Cs2PdSb2 (C2/c), Au substituting for Pd, 1 in 6 by MACE-MPA-0 (machine-learned potential) -> substitutional energy 0.3 eV